Calculated properties

When Ru₂VIn [Fm3̄m] is calculated with DFT-r2SCAN, the E_form is -0.23 eV/atom. When Zn₅O₂(AsO₄)₂ [P1̄] (no spin) is calculated with r²SCAN+U, the cell volume per atom is 11.9 Å3/atom. When Lu2NiAg [P4/mmm] is calculated with r²SCAN, from the Fermi surface, the average Drude plasma frequency is 5.68 eV. When Mg (P63/mmc) is measured, the density is 1.738 g/cm³ (at STP) and the cohesive energy is 1.52 eV per atom (sublimation energy). We ran r²SCAN+rVV10 on hcp Mg [P63/mmc] and found that its theoretical density is 1.80 g/cm³, its cohesion energy is 1.82 eV/atom and its DOS at the Fermi level is 0.364 per eV per atom. When Ca₂Pt₂Ga (111̄) [C2/c] is calculated with DFT (LDA), the surface energy σ is 1.11 J/m². When Th₂Tl (321) [I4/mcm] is calculated with DFT-r2SCAN, the surface energy σ is 1.17 J/m². When PbGaO(BO₃) [Pnma] is calculated with DFT-r2SCAN, the theoretical density is 6.79 g/cm³, the energy relative to the most stable decomposition products is -26 meV atom⁻¹ and the cohesion energy is 5.41 eV/atom. Experiment gives BeO (P63mc) an electron affinity of 1.5 eV. When wurtzite beryllium monoxide (101̄0) [P6₃mc] is calculated with r²SCAN+rVV10, the electron affinity (semilocal DFT) is -0.92 eV and the semi-local DFT ionization potential (IP) is 7.62 eV.